DFT results

B2GP-PLYP-D3(BJ)//ωB97X-D3(BJ) predicts that the gas-phase dissociative electron attachment e⁻ + NiCp(allyl) → NiCp + allyl⁻ (remark: not checked against measurements) has a thermochemical threshold energy at 0 K of 2.89 eV.
r²SCAN predicts that H interstitial in an amorphous Ga-Zn mixed oxide (Ga:Zn = 1:5 by moles of metal) (150-atom supercell, sample 1) (remark: a learned potential made the glass; the activation energy is too high, to judge by measurements) has a long-range migration barrier from the deepest site (charge +1) of 1.35 eV.
HSE06+rVV10 on r2SCAN+rVV10 geometries predicts that one Y atom on free-standing pristine monolayer GaS (remark: the same calculation in r2SCAN+rVV10 missed its lab check; a lower state that displaces an atom of the sheet isn't counted) has a binding energy (at its deepest site, against the free atom, positive if bound) of 2.78 eV.
RPBE predicts that Cu on the Ni site at the (101) twin boundary in MnP-type NiSi (one segregated atom for every 1.01 nm² of boundary) (remark: not checked against measurements; the fracture surfaces are metastable) has a Rice-Wang change in the work of separation per solute atom (negative if embrittling) (solute at its most stable site on either fracture surface) of -0.46 eV.
scalar-relativistic r2SCAN predicts that an isolated pair of neutral Co and As atoms (lowest electronic state found, spin-unrestricted) has an expectation value of S² (0.25 Å apart) of 2.00, an expectation value of S² (0.3 Å apart) of 2.00, an expectation value of S² (0.35 Å apart) of 2.01, an expectation value of S² (0.4 Å apart) of 2.00, an expectation value of S² (0.45 Å apart) of 2.01 and an expectation value of S² (0.5 Å apart) of 2.01.
r2SCAN ΔSCF on r2SCAN+rVV10 geometries gives a surface Si atom (bonded to H and 2 Si, and to C of the adsorbate; 1.4 Å below the adsorbate-free surface's top heavy atom) beside reacted 3-hexyne (inserted into a surface Si-Si bond) on Si(100)-(2×1) with every dimer capped by one OH and one H, the OH groups aligned on one side of the row (adsorbed at an areal density of 0.85/nm²) (remark: other products may be lower) a core-level Si 2p3/2 binding energy (from the vacuum level of the adsorbate-free surface, calibrated to one measured line) of 103.94 eV, a core-level Si 2p3/2 binding-energy shift (relative to the substrate's own line) of 0.37 eV, an initial-state part of the Si 2p3/2 shift (relative to the substrate's own line) of -0.10 eV and a final-state (screening) part of the Si 2p3/2 shift (relative to the substrate's own line) of 0.47 eV.
r2SCAN ΔSCF predicts that the complex formed by a C substitutional on Si and a F substitutional on O in α-quartz SiO2 (P3221) (charge +1, atom: C with 3 O at 1.28 to 1.29 Å, part of the defect) (remark: such values missed their lab check) has an initial-state part of the C 1s shift (relative to C on Si's site at charge 0) of 1.22 eV.
DD-PBE0 predicts that O interstitial defect in a low-density amorphous InGaZnO4 network (5.24 g cm⁻³) (at a site where it rests at charge 0 as a peroxide ion, with O bonded to Zn at 1.96 Å, Zn at 2.10 Å, In at 2.23 Å, and O bonded to Zn at 2.01 Å, In at 2.32 Å, Fermi level at the conduction band minimum, against ½O2) (remark: a learned potential made the glass; not checked against measurements, and a related check on crystals missed; one site in one model) has a formation energy (charge 0) of 0.85 eV and a formation energy (charge -2) of -2.06 eV.
TASK gives PdAl (P213) (remark: not checked against measurements) a product ρλ of resistivity and mean free path (constant mean free path) of 18.5 ×10⁻¹⁶ Ω m².
r2SCAN with HSE06 band edges predicts that Ir on a lattice site in Ge (remark: a further charge may be stable; this method missed its lab check) has a highest stable charge of 1 e and a lowest stable charge of -1 e.
r2SCAN+rVV10 gives one Na atom on free-standing graphene with a divacancy whose 4 rim atoms are replaced by N and O in turn (remark: this method missed its lab check) a binding energy (at its deepest site, against the free atom, positive if bound) of 2.73 eV, an energy relative to the free atom (at the transition state for passing through) of -1.65 eV, an energy relative to bulk Na (at its deepest site) of -1.60 eV, an energy relative to bulk Na (at the transition state for passing through) of -0.52 eV, an energy relative to an adatom on the pristine sheet (at its deepest site) of -1.81 eV and an energy relative to an adatom on the pristine sheet (at the transition state for passing through) of -0.72 eV.
r2SCAN + Boltzmann transport gives SrCu2Si2 (I4/mmm) (remark: this method missed its lab check) a phonon-limited resistivity at 673 K (along a) of 28.4 μΩ cm, a phonon-limited resistivity at 673 K (along c) of 18.9 μΩ cm and a phonon-limited resistivity at 673 K (averaged over directions) of 24.3 μΩ cm.
harmonic transition-state theory on rev-vdW-DF2 predicts that the reaction SiH3SiH2* → SiH3* + SiH2* on Si-terminated Mo5Si3(110) (remark: this method missed its lab check on barriers) has a log10 of the forward rate constant in s⁻¹ (200 °C) of 7.5, a log10 of the forward rate constant in s⁻¹ (300 °C) of 8.2, a log10 of the forward rate constant in s⁻¹ (400 °C) of 8.6 and a log10 of the backward rate constant in s⁻¹ (300 °C, per site at unit coverages) of 3.1.
B2GP-PLYP-D3(BJ)//ωB97X-D3(BJ) predicts that gaseous SiCl2(PH3) (name: dichloro(phosphine)silicon) (remark: not checked against measurements) has a vertical ionization energy of 8.51 eV, an adiabatic ionization energy of 7.73 eV, an adiabatic electron affinity (the anion is in loosely held pieces) of 0.96 eV and an anion vertical detachment energy (the anion is in loosely held pieces) of 1.54 eV.
r²SCAN gives wurtzite GaN with Lu on 25% of the cation sites (stress-free, one quasi-random Ga36Lu12N48 cell) (remark: not checked against measurements) an electromechanical coupling kt² of 6.9 %.
RPBE ΔSCF on r2SCAN+rVV10 geometries predicts that a surface Ir atom (bonded to 9 Ir, and to N of the adsorbate; 0.3 Å above the adsorbate-free surface's top heavy atom) beside reacted NF3 (split into FN (on Ir) and 2 × F (on Ir)) on bare (111)-oriented iridium surface (adsorbed at an areal density of 0.98/nm²) (remark: its lab check passed, but had no case like this; other products may be lower) has a core-level Ir 4f7/2 binding energy (from the Fermi level, calibrated to one measured line) of 61.20 eV and a core-level Ir 4f7/2 binding-energy shift (relative to the substrate's own line) of 0.39 eV.
RPBE at r2SCAN's lattice gives the complex formed by a vacancy on the O sublattice and interstitial H in HfZrO4 (Pc) (polar orthorhombic phase, Hf and Zr in alternate (001) planes, charge -3, at a 3-fold site of O, C1 symmetry, local vibrational mode: the highest of 3) a harmonic wavenumber (96-site cell, one k-point) of 1590 cm-1.
a collision-limit estimate on r2SCAN-D4//PBE0-D3(BJ) gives the gas-phase reaction Cr(acnac)3 → Cr(acnac)2 + acnac (acnac: 4-methylamino-3-penten-2-onato) (remark: not checked against measurements) a log10 of an upper bound on the high-pressure rate constant in s⁻¹ (200 °C) of -14.0, a log10 of an upper bound on the high-pressure rate constant in s⁻¹ (300 °C) of -7.7 and a log10 of an upper bound on the high-pressure rate constant in s⁻¹ (400 °C) of -3.3.
PBEsol + Boltzmann transport with electron-phonon scattering gives CsCl-type CuBe (remark: the same calculation in r2SCAN missed its lab check) a phonon-limited resistivity at 295 K of 3.99 μΩ cm and an electron mean free path at 295 K, as ρλ over the phonon-limited resistivity of 15.8 nm.
DD-r2SCAN predicts that a Be substitutional on C in 4H-SiC (at the k site of C, total magnetic moment 0 μ_B for q = +4 and 1 μ_B for q = +3) (remark: it has rearranged away from the named sites; an unsure charge correction; such values missed their lab check) has an emission width at 0 K (electron capture at charge +4) of 0.35 eV.
r2SCAN + T-matrix and Boltzmann transport gives a Ga substitutional on In in InN (neutral charge state, isotropic average) (remark: this method missed its lab check) a lattice thermal conductivity at 300 K (1e17 defects/cm³) of 118 W/(m K), a lattice thermal conductivity at 300 K (1e18 defects/cm³) of 116 W/(m K), a lattice thermal conductivity at 300 K (1e19 defects/cm³) of 107 W/(m K), a lattice thermal conductivity at 300 K (1e20 defects/cm³) of 75.5 W/(m K) and a lattice thermal conductivity at 300 K (1e21 defects/cm³) of 35.6 W/(m K).
RPBE//rev-vdW-DF2 predicts that bond cleavage in CH2NH2* yielding CH2NH* + H* on ε-TaN(10-11) terminated by N atoms (remark: not checked against measurements) has a reaction energy (each species adsorbed separately) of -1.11 eV.
ωB97M-V/SMD//B3LYP-D4 with 12 explicit outer waters gives C5H8NO4⁻ dissolved in water (singlet, protonated at amine N; ligand, in any protonation state: L-glutamate) a mean total intrinsic atomic orbital charge on the outer waters of -0.42 e.
optB88-vdW//rev-vdW-DF2 gives adsorbed MoBr2 on Mo(111) (remark: the same calculation in rev-vdW-DF2 missed its lab check) a formation energy (against Mo(s), HBr(g) and H2(g)) of -4.57 eV.
optB88-vdW//rev-vdW-DF2 predicts that the reaction CH2C* → CH2* + C* on Si-terminated TiSi(210) (axes b < c < a) (remark: the same calculation in rev-vdW-DF2 missed its lab check) has an activation barrier from the adsorbed reactant of 1.84 eV.
r2SCAN ΔSCF on r2SCAN+rVV10 geometries gives an O atom (in O2; bonded to O, and to Si of the surface) of reacted O2 (split into O (on N) and O (on Si)) on amorphous Si3N4 with areal densities of 4.3 × 10¹⁴ NH2/cm² and 4.3 × 10¹⁴ NH/cm² (adsorbed at an areal density of 0.86/nm²) (remark: not checked against measurements; one small patch, and a learned potential made the glass; the surface is metastable, as it has a lower form; other products may be lower) an initial-state part of the O 1s shift (relative to O bonded to 2 H in gaseous H2O) of -0.91 eV.
HSE06 ΔSCF gives a Hf atom (bonded to 6 O at 1.98 to 2.17 Å; 2.2 Å into the amorphous HfO2 from the interface) in a stack of HfO2/Si(001) (remark: atoms' shifts narrowly missed their lab check; one small model of the interface; the frozen core made Hf's shifts 21% too large in test molecules) a core-level Hf 4f binding-energy shift (relative to the mean line inside the amorphous HfO2) of -0.13 eV.
harmonic transition-state theory on RPBE//rev-vdW-DF2 gives AlFI2(a) → AlI2(a) + F(a) on IrAl(110)-Al/Ir (remark: further bonds break past the saddle) a log10 of the forward rate constant in s⁻¹ (200 °C) of -1.4, a log10 of the forward rate constant in s⁻¹ (300 °C) of 1.0, a log10 of the forward rate constant in s⁻¹ (400 °C) of 2.7, a log10 of the backward rate constant in s⁻¹ (300 °C, per site at unit coverages) of 10.5 and a log10 of the reaction probability per collision from the gas (300 °C) of -0.1.
ωB97M-V/SMD//B3LYP-D4 predicts that the second transition state in the aqueous cleavage of the Ge-S bond of Ge(OH)3-SGeH3 (a cluster model of sulfur-passivated germanium) by H3PO4 (3 further explicit waters, etchant at 1 mol/L, associative path; at this point: Ge-S breaks and H transfer) has a Ge-S Wiberg bond order (bond to the leaving group) of 0.14, an intrinsic atomic orbital charge on the central Ge of 1.76 e and an intrinsic atomic orbital charge on the leaving S of -0.81 e.
PBE0-D3(BJ)//ωB97X-D3(BJ) gives the gas-phase ion-pair formation e⁻ + GaMe2(vinyl) → GaMe(vinyl)⁺ + CH3⁻ + e⁻ (remark: not checked against measurements) a thermochemical threshold energy at 0 K of 9.19 eV.
PBE0-D3(BJ) predicts that gaseous Co(hfac)3 (hfac: hexafluoroacetylacetonato) has a Co-O distance (centre to ligand) of 1.871 Å, an intrinsic atomic orbital charge on the central Co of 1.35 e and a Bader charge on the central Co of 1.58 e.
binary-encounter-Bethe (BEB) theory on Hartree-Fock orbitals with an ωB97M-V threshold gives gaseous MoSF4 (name: tetrafluorosulfidomolybdenum) (remark: not checked against measurements; Hartree-Fock's electronic state may differ from DFT's) a peak total electron-impact ionization cross section of 9.88 Å² and an electron energy at the peak of the ionization cross section of 104 eV.